According to r2SCAN+rVV10, the reaction CH3* + H* → CH4(g) (recombinative desorption) at the two atoms of one dimer (Si-CH3 and Si-H) on otherwise Cl-covered Si(001)-2×1 (2.36 nm² cell) (remark: its k-points omit Γ, so the gap may be too wide; the reference surface relaxed to a lower form) has an energy of the slab's highest occupied state with respect to vacuum prior to reaction of -6.22 eV, an E_LUMO − E_vac of the slab before reaction of -4.37 eV and a position of the slab's highest filled level on the vacuum scale following the reaction and release of any volatile product of -6.06 eV.

At the r2SCAN+rVV10 level, a full inhibitor layer of trimethoxy(propyl)silane (bound by Si(nPr)(OMe)3 + H* → SiC5H13O2* + CH4O) on amorphous HfO2 with 6.7 OH per nm² (1.19 nm² cell, 2.5 molecules per nm²) (remark: one patch of a glass that a learned potential made) shows a slab HOMO energy vs. vacuum of -5.12 eV and a conduction band minimum of the slab relative to vacuum of -0.83 eV.

According to r2SCAN+rVV10, the etch step (*Ge)(*GeH)(*Si)SiH + HCl(g) → (*Ge)(*GeH)SiHCl + *SiH (HCl breaking the Si-Si back bond) on H/Si₀.₅Ge₀.₅(100)-(2×1) at a coverage of one H on each dimer atom (at the Si that starts bonded to H at 1.49, Si at 2.36, Ge at 2.40 and Ge at 2.45 Å, whose 2.36 Å bond breaks, 1.22 nm² cell) (remark: its k-points omit Γ, so the gap may be too wide; one random arrangement of the alloy) has an energy of the highest occupied state of the initial slab, referenced to vacuum of -5.06 eV, a vacuum-aligned LUMO level of the starting slab of -3.38 eV, a highest occupied orbital energy ε_HOMO of the slab relative to E_vac (post-step, any volatile product removed) of -5.26 eV and a lowest unoccupied orbital energy ε_LUMO of the slab relative to E_vac (post-step, any volatile product removed) of -3.50 eV.

According to r2SCAN+rVV10, the etch step (*O)3Si(CH3) + HCl(g) → (*O)2SiCl(CH3) + *OH (HCl breaking the Si-O back bond) on amorphous SiO2 with 4.1 Si-CH3 per nm² (at the Si that starts bonded to O at 1.62, O at 1.64, O at 1.67 and C at 1.85 Å, whose 1.62 Å bond breaks, 1.45 nm² cell) (remark: one patch of a glass that a learned potential made; one site of one small amorphous model) has an energy of the highest occupied state of the initial slab, referenced to vacuum of -7.25 eV and a vacuum-aligned LUMO level of the starting slab of -1.11 eV.

At the r2SCAN+rVV10 level, the etch step (*N)2(*NH)SiF + HF(g) → (*N)2SiF2···*NH2 (HF adding across the Si-N back bond (to *NH)) on (0001)-oriented β-Si₃N₄ capped with F and NH at respective areal densities of 6.0 and 6.0 per nm² (1.50 nm² cell) (remark: one edge is a state of the slab's back) shows an energy of the highest occupied state of the initial slab, referenced to vacuum of -6.26 eV and a vacuum-aligned LUMO level of the starting slab of -1.67 eV.

According to HSE06-D3(BJ)//r2SCAN+rVV10, the bare rutile-phase TiO₂(110) slab (1.15 nm² cell) (remark: one edge is a state of the slab's back; sensitive to the slab's thickness) has a highest occupied state of the slab relative to the vacuum level of -8.27 eV and a conduction band minimum of the slab relative to vacuum of -4.84 eV.

According to r2SCAN+rVV10, the etch step (*Ge)2(*GeCl)GeCl + HF(g) → (*Ge)2GeClF + *GeHCl (HF breaking the Ge-Ge dimer bond) on Ge(100)-2×1 with the dangling bond of every dimer atom saturated by one Cl (1.28 nm² cell) (remark: its k-points omit Γ, so the gap may be too wide) has an energy of the highest occupied state of the initial slab, referenced to vacuum of -6.41 eV and a vacuum-aligned LUMO level of the starting slab of -5.10 eV.